Calculated properties

DFT (LDA) run on SnGeBi4S8 [C2/m, no. 12] (remark: doubtful) finished: hole effective mass (harmonic mean over directions) = 0.435 mₑ
DFT-PBEsol run on SnS (tin monosulfide), nanosheet, both in-plane lattice constants changed by -0.75% finished: hole effective mass (harmonic mean over directions) = 0.151 mₑ, strain energy = 1.063 meV/atom, mean in-plane 2D stress (positive = tensile) = -0.374 N/m
DFT (LDA) run on Cu3NbSe2S2 [Cmm2, no. 35], (001) plane strained biaxially by +1%, remaining dimensions unchanged finished: hole effective mass (harmonic mean over directions) = 0.655 mₑ
DFT-PBE run on Sr2TiSnO6 [I4/m, no. 87] (remark: doubtful) finished: hole effective mass (harmonic mean over directions) = 1.711 mₑ